Simulation summary

When NaBaBO3 (C2/m) is calculated with r2SCAN, the shear modulus is 29.8 GPa and the Young's modulus is 79 GPa.

When Rb3CoCl5 (P2221, orthorhombic) is calculated with r2SCAN+U+rVV10, the volume is 28.2 Å³/atom.